{"compound": "zinc thorium selenide (ZnThSe3)", "space_group": "#63", "method": "r2SCAN", "volume per atom [Å3/atom]": 23.8}
{"compound": "nickel aluminum silicide (Ni2Al3Si)", "space_group": "#139", "method": "r2SCAN", "volume per atom [Å3/atom]": 15.0}